{"compound": "α-cristobalite SiO₂ (101) slab, NH₂ coverage 4.9 nm⁻²", "system": "etch step (*O)Si(OH)3 + H2O(g) → *OH + Si(OH)4(g) (H2O breaking the last Si-O back bond; once the site has reacted with 2 H2O), periodic slab with a lateral area of 1.63 nm²", "method": "transition-state theory on RPBE//r2SCAN+rVV10", "remark": "r2SCAN+rVV10 missed its lab check on barriers; a lower path may exist; the surface is metastable, as it has a lower form", "log₁₀ of the barrier-crossing rate (s⁻¹ per free site) from the gas phase at 25 °C and 1 Torr": -24.9, "log₁₀ of the barrier-crossing rate (s⁻¹ per free site) from the gas phase at 250 °C and 1 Torr": -13.9, "log₁₀ of the barrier-crossing rate (s⁻¹ per free site) from the gas phase at 600 °C and 1 Torr": -7.9}
{"compound": "anatase TiO₂(001) without adsorbates", "system": "etch step *TiF3 + HF(g) → *TiF3-F + H (on 1 OH) (HF splitting its H-F bond; once the site has reacted with 3 HF), lateral cell area of 1.28 nm²", "method": "transition-state theory on rev-vdW-DF2//r2SCAN+rVV10", "remark": "not checked against measurements; the surface is metastable, as it has a lower form", "log10 r (r in s⁻¹ per free site) from the gas phase at 1 Torr, 600 °C": 4.1, "log10 k (k in s⁻¹) at 25 °C, starting from the adsorbed state": 9.4, "log10 k (k in s⁻¹) at 250 °C, starting from the adsorbed state": 10.7, "log10 k (k in s⁻¹) at 600 °C, starting from the adsorbed state": 11.4}
{"compound": "Cl-terminated Si(111) (one Cl per surface Si atom)", "system": "etch step (*Si)3SiCl + NH3(g) → (*Si)3Si(NH2) + HCl(g) (NH3 replacing Cl), periodic slab with a lateral area of 1.15 nm²", "method": "transition-state theory on HSE06-D3(BJ)//r2SCAN+rVV10 with a CCSD(T) cluster correction", "remark": "r2SCAN+rVV10 missed its lab check on barriers", "log₁₀ of the barrier-crossing rate (s⁻¹ per free site) from the gas phase at 25 °C and 1 Torr": -15.4, "log₁₀ of the barrier-crossing rate (s⁻¹ per free site) from the gas phase at 250 °C and 1 Torr": -8.2, "log₁₀ of the barrier-crossing rate (s⁻¹ per free site) from the gas phase at 600 °C and 1 Torr": -4.3, "log₁₀ of the surface reaction rate constant k (s⁻¹) from the adsorbed state at 25 °C": -8.8}
{"compound": "H-terminated Ge(111) (one H per surface Ge atom)", "system": "etch step (*Ge)SiH2Cl + HF(g) → *GeH + SiH2ClF(g) (HF breaking the last Si-Ge back bond), periodic slab with a lateral area of 1.25 nm²", "method": "transition-state theory on r2SCAN+rVV10", "remark": "this method missed its lab check on barriers", "log₁₀ of the barrier-crossing rate (s⁻¹ per free site) from the gas phase at 25 °C and 1 Torr": -17.0, "log₁₀ of the barrier-crossing rate (s⁻¹ per free site) from the gas phase at 250 °C and 1 Torr": -8.6, "log₁₀ of the barrier-crossing rate (s⁻¹ per free site) from the gas phase at 600 °C and 1 Torr": -4.0, "log₁₀ of the surface reaction rate constant k (s⁻¹) from the adsorbed state at 25 °C": -11.6, "log₁₀ of the surface reaction rate constant k (s⁻¹) from the adsorbed state at 250 °C": -1.7}
{"compound": "clean AlN(101̄0) surface", "system": "reaction GeH4(g) → GeH3* + H* (dissociative adsorption; GeH3 goes to the N atom and H to the Al atom) at two bonded surface atoms (bare Al and bare N), 1.23 nm² slab cell", "method": "transition-state theory on HSE06-D3(BJ)//r2SCAN+rVV10", "remark": "r2SCAN+rVV10 missed its lab check on barriers", "log10 r (r in s⁻¹ per free site), from the gas phase at 1 Torr and 1100 °C": 4.0, "log10 r (r in s⁻¹ per free site), from the gas phase at 1 Torr and 1350 °C": 3.9, "log10 r (r in s⁻¹ per free site), from the gas phase at 1 Torr and 1600 °C": 3.9, "log10 k (s⁻¹) for barrier crossing from the adsorbed state, 1100 °C": 11.0, "log10 k (s⁻¹) for barrier crossing from the adsorbed state, 1350 °C": 11.2, "log10 k (s⁻¹) for barrier crossing from the adsorbed state, 1600 °C": 11.3}
{"compound": "2×1-reconstructed diamond(001) surface, otherwise fully H-terminated", "system": "reaction H(g) + NH2* → NH* + H2(g) (abstraction by a radical) at a surface C atom, H* on an C next to the site, 1.01 nm² cell", "method": "transition-state theory on HSE06-D3(BJ)//r2SCAN+rVV10", "remark": "r2SCAN+rVV10 missed its lab check on barriers", "log10 r (r in s⁻¹ per free site), from the gas phase at 1 Torr and 700 °C": 4.0, "log10 r (r in s⁻¹ per free site), from the gas phase at 1 Torr and 900 °C": 4.3, "log10 r (r in s⁻¹ per free site), from the gas phase at 1 Torr and 1100 °C": 4.4}
{"compound": "(0001) face of beta-Si₃N₄ carrying 6.0 NH₂ and 6.0 NH groups per square nanometer", "system": "etch step (*N)2(*NH)SiCl + H2O(g) → (*N)2(*NH)Si(OH) + HCl(g) (H2O replacing Cl), periodic slab with a lateral area of 1.50 nm²", "method": "transition-state theory on rev-vdW-DF2//r2SCAN+rVV10", "remark": "r2SCAN+rVV10 missed its lab check on barriers; the saddle may be that of another motion", "log₁₀ of the barrier-crossing rate (s⁻¹ per free site) from the gas phase at 25 °C and 1 Torr": -16.2, "log₁₀ of the barrier-crossing rate (s⁻¹ per free site) from the gas phase at 250 °C and 1 Torr": -7.7, "log₁₀ of the barrier-crossing rate (s⁻¹ per free site) from the gas phase at 600 °C and 1 Torr": -3.0, "log₁₀ of the surface reaction rate constant k (s⁻¹) from the adsorbed state at 25 °C": -12.4, "log₁₀ of the surface reaction rate constant k (s⁻¹) from the adsorbed state at 250 °C": -1.4, "log₁₀ of the surface reaction rate constant k (s⁻¹) from the adsorbed state at 600 °C": 4.4}
{"compound": "hydroxylated monoclinic HfO₂ (1̄11) with terminal and bridging OH densities of 2.3 and 2.3 nm⁻² respectively", "system": "reaction O-InMe2* + H2O → O-InMe(OH)* + CH4 (co-reactant's ligand exchange; following O-H* + InMe3 → O-InMe2* + CH4; the grafted In is bonded to one O and one OH of the surface), periodic cell with a 1.31 nm² cross section", "method": "transition-state theory on r2SCAN+rVV10", "remark": "this method missed its lab check on barriers; a higher saddle may lie on the way; a lower path may exist; the barrier may be largely the molecule's release from another site", "log10 of the barrier-crossing rate in s⁻¹ per vacant site from the gas phase at 400 °C and 1 Torr": 3.8, "log10 k for the surface reaction of the adsorbed reactant (k in s⁻¹, 100 °C)": -2.2, "log10 k for the surface reaction of the adsorbed reactant (k in s⁻¹, 200 °C)": 0.9, "log10 k for the surface reaction of the adsorbed reactant (k in s⁻¹, 300 °C)": 2.9, "log10 k for the surface reaction of the adsorbed reactant (k in s⁻¹, 400 °C)": 4.3}
{"compound": "GaN(101̄0) passivated with a single OH on every outermost Ga and a single H on every outermost N", "system": "etch step *NH + HF(g) → F (on 1 Ga) + *NH-H (HF splitting its H-F bond), periodic slab with a lateral area of 0.99 nm²", "method": "transition-state theory on HSE06-D3(BJ)//r2SCAN+rVV10", "remark": "not checked against measurements", "log₁₀ of the barrier-crossing rate (s⁻¹ per free site) from the gas phase at 250 °C and 1 Torr": -8.6, "log₁₀ of the barrier-crossing rate (s⁻¹ per free site) from the gas phase at 600 °C and 1 Torr": -4.2, "log₁₀ of the surface reaction rate constant k (s⁻¹) from the adsorbed state at 25 °C": -19.2, "log₁₀ of the surface reaction rate constant k (s⁻¹) from the adsorbed state at 250 °C": -5.5, "log₁₀ of the surface reaction rate constant k (s⁻¹) from the adsorbed state at 600 °C": 1.8}
{"compound": "F/Si₀.₅Ge₀.₅(100)-(2×1) at a coverage of one F on each dimer atom", "system": "etch step (*Ge)(*Si)GeF2 + HF(g) → (*Si)GeF3 + *GeH (HF breaking the Ge-Ge back bond; once the site has reacted with 1 F2), Ge site (starting bonds F 1.72, F 1.78, Si 2.40, Ge 2.43 Å) whose 2.43 Å bond is broken, cell area 1.22 nm²", "method": "transition-state theory on rev-vdW-DF2//r2SCAN+rVV10", "remark": "r2SCAN+rVV10 missed its lab check on barriers; one random arrangement of the alloy", "log₁₀ of the barrier-crossing rate (s⁻¹ per free site) from the gas phase at 25 °C and 1 Torr": -20.3, "log₁₀ of the barrier-crossing rate (s⁻¹ per free site) from the gas phase at 250 °C and 1 Torr": -10.4, "log₁₀ of the barrier-crossing rate (s⁻¹ per free site) from the gas phase at 600 °C and 1 Torr": -5.1, "log₁₀ of the surface reaction rate constant k (s⁻¹) from the adsorbed state at 25 °C": -17.8, "log₁₀ of the surface reaction rate constant k (s⁻¹) from the adsorbed state at 250 °C": -4.9, "log₁₀ of the surface reaction rate constant k (s⁻¹) from the adsorbed state at 600 °C": 2.1}
{"compound": "clean GaAs(001) beta2(2x4)", "system": "reaction Si2H6(g) → SiH3* + SiH3* (dissociative adsorption; SiH3 goes to the Ga atom and SiH3 to the As atom) at a threefold atom at the trench's edge and the dimer atom that it bears (bare Ga and bare As), 2.55 nm² slab cell", "method": "transition-state theory on ωB97M-V//r2SCAN+rVV10", "remark": "r2SCAN+rVV10 missed its lab check on barriers", "log10 r (r in s⁻¹ per free site), from the gas phase at 1 Torr and 400 °C": -5.9, "log10 r (r in s⁻¹ per free site), from the gas phase at 1 Torr and 550 °C": -4.4, "log10 r (r in s⁻¹ per free site), from the gas phase at 1 Torr and 700 °C": -3.3, "log10 k (s⁻¹) for barrier crossing from the adsorbed state, 400 °C": 0.1, "log10 k (s⁻¹) for barrier crossing from the adsorbed state, 550 °C": 2.4, "log10 k (s⁻¹) for barrier crossing from the adsorbed state, 700 °C": 3.9}